Within HSE06, Mn2Rh3Ge (010) in Cmmm (12.8 Å thick layer) (remark: doubtful: it includes the strain energy of another functional's geometry) is found to have a surface energy per unit area of 1.8 J/m².